Computed values

When a Zn atom (bonded to 4 O at 1.89 to 2.15 Å) in a-InGaZnO4 (low density, 4.75 g/cc) (quenched sample no. 1, free of defects) is calculated with LAK on r2SCAN geometries (remark: such values missed their lab check; a learned potential made the glass), the quadrupole coupling C_Q of ⁶⁷Zn is 29.8 MHz.
We ran LAK on r2SCAN geometries on a Zn atom (neighbours O at 1.88, 1.95, 1.99 and 2.00 Å; nearest metal Zn at 2.70 Å; 3.9 Å from the defect) at interstitial H (charge +1; as a hydroxyl; nearest metals Zn at 2.5 Å, In at 2.6 Å, Ga at 2.7 Å, In at 2.8 Å and Zn at 2.9 Å) in amorphous InGaZnO_x (In/Ga/Zn molar ratio 1/1/4) (remark: such values missed their lab check; a learned potential made the glass) and found that its quadrupole coupling C_Q of ⁶⁷Zn is -14.6 MHz and its field-gradient asymmetry η is 0.36.
When a Zn atom (bonded to 4 O; 3.04 Å from the defect) at an O vacancy (charge 0; the missing O was bonded to 1 In and 3 Zn; nearest metals Zn at 1.7 Å, In at 1.9 Å, Zn at 1.9 Å, Zn at 2.2 Å and Zn at 3.0 Å) in In-Zn-O in the amorphous phase (In:Zn at. ratio 1:3) is calculated with LAK on r2SCAN geometries (remark: such values missed their lab check; a learned potential made the glass; it may ionize in a larger cell; the sign means little, as η is near 1), the quadrupole coupling C_Q of ⁶⁷Zn is -18.0 MHz.
We ran r²SCAN on a Zn atom (bonded to 4 O; 3.79 Å from the defect) at an O vacancy (charge 0; the missing O was bonded to 4 Zn; nearest metals Zn at 1.4 Å, Zn at 1.9 Å, Zn at 1.9 Å, Ga at 3.3 Å and Zn at 3.5 Å) in Ga-Zn-O in the amorphous phase (Ga:Zn at. ratio 1:5) (remark: such values missed their lab check; a learned potential made the glass) and found that its quadrupole coupling C_Q of ⁶⁷Zn is -36.3 MHz and its field-gradient asymmetry η is 0.72.
When a Zn atom (bonded to 5 O at 1.95 to 2.16 Å) in amorphous InGaZnO_x (In/Ga/Zn molar ratio 1/3/2) (quenched sample no. 1, free of defects) is calculated with r²SCAN (remark: such values missed their lab check; a learned potential made the glass), the quadrupole coupling C_Q of ⁶⁷Zn is -13.9 MHz and the field-gradient asymmetry η is 0.50.
When a Zn atom (bonded to 4 O; 3.09 Å from the defect) at an O vacancy holding one H (charge +1; as H on metal; the missing O was bonded to 3 In; nearest metals In at 2.0 Å, In at 2.3 Å, In at 2.5 Å, Zn at 3.6 Å and In at 3.7 Å) in amorphous InGaZnO_x (In/Ga/Zn molar ratio 3/1/2) is calculated with r²SCAN (remark: such values missed their lab check; a learned potential made the glass; the sign means little, as η is near 1), the quadrupole coupling C_Q of ⁶⁷Zn is 22.4 MHz and the field-gradient asymmetry η is 0.97.
We ran HSE06 on r2SCAN geometries on a Zn atom (bonded to 4 O; 2.57 Å from the defect) at interstitial H (charge +1; as a hydroxyl; nearest metals Ga at 2.5 Å, Zn at 2.6 Å, Zn at 2.6 Å, Ga at 2.7 Å and In at 2.7 Å) in amorphous InGaZnO_x (In/Ga/Zn molar ratio 1/1/2) (remark: such values missed their lab check; a learned potential made the glass; the sign means little, as η is near 1) and found that its quadrupole coupling C_Q of ⁶⁷Zn is 12.7 MHz.
When a Zn atom (bonded to 4 O; 3.60 Å from the defect) (the higher in coupling of 2 such) at an O vacancy holding one H (charge -1; as H on metal; the missing O was bonded to 1 In and 3 Zn; nearest metals In at 1.9 Å, Zn at 1.9 Å, Zn at 2.3 Å, Zn at 2.4 Å and Zn at 3.6 Å) in amorphous In-Zn oxide (In:Zn = 1:2) is calculated with r²SCAN (remark: such values missed their lab check; a learned potential made the glass; it may ionize in a larger cell; metals trap two of the electrons, and in HSE06 such forms are almost never as stable as charge +1), the quadrupole coupling C_Q of ⁶⁷Zn is 29.3 MHz and the field-gradient asymmetry η is 0.45.